Calculated properties

MgO, V_Mg-V_O associate, charge -2, atom: Mg with 5 O at 2.13 Å, 2.1 Å from the defect by PBEsol ΔSCF on r2SCAN geometries (remark: such values missed their lab check, which had only other elements; the frozen core may make Mg's shifts 10 to 20% too large) → core-level Mg 2p binding-energy shift (relative to the perfect crystal) -1.17 eV
cyclo[CH2CH2CH2CH2CH2]_ads → cyclo[CH2CH2CH2CH2CH]_ads + H_ads at the N/Ti-terminated TiN(100) surface by rev-vdW-DF2 → C-H distance in the transition state (breaking bond) 1.64 Å, magnitude of the transition state's imaginary frequency (rigid slab) 149 cm-1, net Bader charge on the adsorbate in the transition state -0.14 e, zero-point correction to the forward barrier -0.12 eV
AlN (space group P6_3mc, #186), Li_i at the (11-20) prismatic stacking fault (PSF), 1/2[1-101] shift, net charge +1 in units of the elementary charge by r²SCAN → Bader charge of Li (on the lowest site in the fault) 0.87 e, distance from Li to its nearest atom (on the lowest site in the fault) 2.027 Å, Bader charge of Li (far from the fault) 0.84 e, distance from Li to its nearest atom (far from the fault) 1.922 Å
vanadium on W's site in free-standing monolayer WSe2 (2H) under 2% biaxial tension by rev-vdW-DF2 (remark: a lower bound, as the guest's own compounds aren't counted; not checked against measurements) → formation energy when neutral (W-rich, with V from bcc V) -0.20 eV, formation energy when neutral (Se-rich, with V from bcc V) -1.65 eV
Si(100)-(2×1), with one F on each dimer atom, surface Si atom (bonded to F and 2 Si, and to O of the adsorbate; 1.4 Å below the adsorbate-free surface's top heavy atom) beside reacted acetic acid (inserted into a surface Si-Si bond), coverage 0.85 per nm² by r2SCAN ΔSCF on r2SCAN+rVV10 geometries (remark: other products may be lower) → core-level Si 2p3/2 binding energy (from the vacuum level of the adsorbate-free surface, calibrated to one measured line) 107.39 eV, core-level Si 2p3/2 binding-energy shift (relative to the substrate's own line) 1.85 eV, initial-state part of the Si 2p3/2 shift (relative to the substrate's own line) 1.02 eV, final-state (screening) part of the Si 2p3/2 shift (relative to the substrate's own line) 0.83 eV
Si2N2O (space group Cmc2_1, #36), V_Si, M_tot = 0 μ_B at q = -2, M_tot = 1 μ_B at q = -3, metastable state at q = -3 by HSE06 (remark: a lower electronic state was found; the carrier changes its orbital on the way; one vibration describes it poorly; from an extrapolated curve; such barriers missed their lab check, and real ones can be far lower) → classical capture barrier from the configuration-coordinate curves (electron capture at charge -2) 0.12 eV
the reaction Mo(CH3C(CH2)(CH3)N)((CH3)3CN)* → Mo((CH3)3CN)* + CH3C(CH2)(CH3)N* on Si-terminated hexagonal MoSi2(10-11) by RPBE//rev-vdW-DF2 (remark: the saddle has no imaginary mode on a rigid slab) → activation barrier from the adsorbed reactant 1.07 eV
Pd13Tl9 (space group P-3m1, #164), DFT-r2SCAN optimised crystal structure by LAK + Boltzmann transport with a constant mean free path (remark: the same calculation in r2SCAN missed its lab check) → apparent carrier density from the size of the mean Hall coefficient at 295 K 0.992 ×10²² cm⁻³, Hall mobility at 295 K per nm of mean free path 2.37 cm²/(V s)
CH2CC* → CHCC* + H* on Rh(211) by harmonic transition-state theory on RPBE//rev-vdW-DF2 → log10 of the forward rate constant in s⁻¹ (200 °C) 3.6, log10 of the forward rate constant in s⁻¹ (300 °C) 5.4, log10 of the forward rate constant in s⁻¹ (400 °C) 6.6, log10 of the backward rate constant in s⁻¹ (300 °C, per site at unit coverages) 7.0
underdense amorphous InGaZnO4 of density 5.53 g/cm³, O atom (of a hydroxyl; neighbours In at 2.19 Å (which has 6 O), In at 2.20 Å (6 O); H at 0.965 Å; 0.97 Å from the defect) at interstitial H (charge +1; as a hydroxyl; nearest metals In at 2.7 Å, In at 2.7 Å, Ga at 2.9 Å, In at 3.6 Å and Ga at 4.0 Å) by LAK with a full core hole on r2SCAN geometries (remark: such values missed their lab check; a learned potential made the glass) → shift of the onset of the O K-edge absorption (relative to the same atom without the defect) 1.45 eV, shift of the centroid of the O K-edge absorption (relative to the same atom without the defect) 0.72 eV
clean InP(110) surface, Br atom (bonded to In of the surface) of reacted HBr (split into Br (on In) and H (on P)), adsorption density 0.68 nm⁻² by HSE06 ΔSCF on r2SCAN+rVV10 geometries (remark: not checked against measurements; other products may be lower) → core-level Br 3d5/2 binding-energy shift (relative to Br bonded to H in gaseous HBr) -4.54 eV
(0001)-oriented wurtzite GaN between short-circuited hafnium-terminated HfN(111) electrodes, thickness 8 cation planes, NaCl-type HfN strained to the film, monodomain by r2SCAN+rVV10 (remark: not checked against measurements; an interface reacted) → out-of-plane strain in the film's middle (relative to the bulk at the same in-plane lattice) -0.4 %
an isolated pair of neutral Se and Rb atoms, lowest electronic state found, classical scattering by the repulsive part of the potential, by centre-of-mass energy by scalar-relativistic ωB97M-V (remark: not checked against measurements) → momentum-transfer cross section (at 100 eV) 4.69 Å², momentum-transfer cross section (at 300 eV) 2.81 Å², momentum-transfer cross section (at 1000 eV) 1.47 Å², momentum-transfer cross section (at 3000 eV) 0.774 Å²
Sc2MgGa2 (space group P4/mbm, #127), DFT-r2SCAN optimised crystal structure by LAK + Boltzmann transport with a constant mean free path (remark: the same calculation in r2SCAN missed its lab check) → ordinary weak-field Hall coefficient at 295 K (negative if electron-like) (field along a) 3.02 ×10⁻¹⁰ m³/C, ordinary weak-field Hall coefficient at 295 K (negative if electron-like) (field along c) -5.37 ×10⁻¹⁰ m³/C, ordinary weak-field Hall coefficient at 295 K (negative if electron-like) (averaged over directions) 0.227 ×10⁻¹⁰ m³/C
4H-SiC, Rh_C, 4H phase, carbon k position, q = +1, orientation-averaged, no scattering by free electrons or holes by PBEsol (partly with r2SCAN force constants) + T-matrix and Boltzmann transport (remark: the same calculation in r2SCAN missed its lab check on dopants that give free carriers; the defect's scattering is probably a little low; rough, as it's largely extrapolated to long waves; from a small supercell, whose images affect the defect strongly) → lattice thermal conductivity at 300 K (1e21 defects/cm³) 39.3 W/(m K)
HF on a Ge(100)-(2×1) slab whose dimer atoms each carry one H, 0.78 intact molecules per nm² by RPA+rSE@PBEsol//r2SCAN+rVV10 (remark: not checked against measurements) → adsorption energy (negative if bound) -0.21 eV